First-principles data

[GGA-PBEsol] As2 In3 K1 Te2 in P-4m2: energy of formation = -0.36 eV/atom
[GGA-PBEsol] ZrTiGe in P-62m: energy of formation = -0.83 eV/atom
[GGA-PBEsol] Hf3MoCN3 in Pm-3m: energy of formation = -1.28 eV/atom
[GGA-PBEsol] Ag1 Mo1 Rh1 in Imm2: energy of formation = 0.16 eV/atom
[BEEF-vdW] alpha-TiBr3: energy of formation = -1.41 eV/atom; vs experiment: formation enthalpy -131.5 kcal/mol, or -1.426 eV/atom (BiI3 type, 298 K)
[optB86b-vdW] Ta1 V1 W2 in Imm2: energy of formation = -0.06 eV/atom
[LDA] S4 Se2 Sn2 Zr1 in Cm (remark: doubtful: it includes the strain energy of another functional's geometry): energy of formation = -0.77 eV/atom
[RPA@r2SCAN] Au3 In1 in Pm-3m: energy of formation = -0.13 eV/atom
[PET-MAD-S 1.6 (machine-learned potential)] Mo2Ge in P-31m: energy of formation = 0.44 eV/atom
[MACE-MPA-0 (machine-learned potential)] Ni8 Ru1 in I4/mmm: energy of formation = 0.04 eV/atom
[optB88-vdW] Cd3 S2 Te1 in C2 (remark: doubtful: it includes the strain energy of another functional's geometry): energy of formation = -0.51 eV/atom
[rVV10] Ag1 Br6 Cu1 in R-3 (remark: doubtful: it includes the strain energy of another functional's geometry): energy of formation = -0.36 eV/atom
[r2SCAN+rVV10] Li2TlAsSe4 in I-42m (remark: doubtful: it includes the strain energy of another functional's geometry): energy of formation = -0.67 eV/atom
[MACE-MPA-0 (machine-learned potential)] AgTaO3 in R-3c: energy of formation = -2.15 eV/atom
[GGA-PBEsol] Sc2S2O6ClF in Pm: energy of formation = -2.30 eV/atom
[rev-vdW-DF2] Au4 In5 Mg3 in P-43m: energy of formation = -0.34 eV/atom
[PET-OMat-S (machine-learned potential)] Sc1 Ti3 in Cmcm: energy of formation = 0.06 eV/atom
[SCAN+rVV10] CrB-type VB: energy of formation = -0.89 eV/atom; vs experiment: formation enthalpy -138.49 kJ/mol (298 K)
[SevenNet-l3i5 (machine-learned potential)] Au2 Mg3 Sc2 Zn1 in P-4m2: energy of formation = -0.48 eV/atom
[PET-OMat-S (machine-learned potential)] HfTiMoZn in P4mm: energy of formation = -0.18 eV/atom
[r2SCAN+rVV10+SOC] Al3 In2 P3 Sb2 in R3m (remark: doubtful: it includes the strain energy of another functional's geometry): energy of formation = -0.35 eV/atom
[SevenNet-0 (machine-learned potential)] ordered Ta0.25Nb0.75C in Pm-3m: energy of formation = -0.56 eV/atom
[optB86b-vdW] Hf1 N6 Ti5 in P-6m2: energy of formation = -1.85 eV/atom
[r²SCAN] C1 Ge5 Si2 in P3m1: energy of formation = 0.28 eV/atom
[LDA] Pt2 S2 Se4 Zr1 in P3m1 (remark: doubtful: it includes the strain energy of another functional's geometry): energy of formation = -0.79 eV/atom
[r²SCAN] Al6PAs4Sb in P3m1: energy of formation = -0.55 eV/atom
[MACE-MPA-0 (machine-learned potential)] ordered In0.5Ga0.5Se in C2/c: energy of formation = -0.52 eV/atom
[GGA-PBEsol] As1 B2 Nb1 Ta2 in Amm2: energy of formation = -0.08 eV/atom
[r²SCAN] N6 Ti1 Zr5 in P4/mmm: energy of formation = -1.91 eV/atom
[MS0] Mg3Y3Zn2Al in P-62m: energy of formation = -0.31 eV/atom
[BEEF-vdW] Ga3 S1 Se5 Tl3 in Cm (remark: doubtful: it includes the strain energy of another functional's geometry): energy of formation = -0.34 eV/atom
[r2SCAN+SOC] B2 In3 P2 Sb3 in R3m (remark: doubtful: it includes the strain energy of another functional's geometry): energy of formation = 0.30 eV/atom